{"compound": "SrAg2SiS4", "space_group": "I222", "system": "aluminum incorporated on the silicon sublattice (AlSi), in the growth that favours it most", "method": "r²SCAN with HSE06 band edges", "ΔE_f(q = 0) with the Fermi energy at the VBM [eV]": 0.04, "ΔE_f(q = -1) with the Fermi energy at the VBM [eV]": 0.07}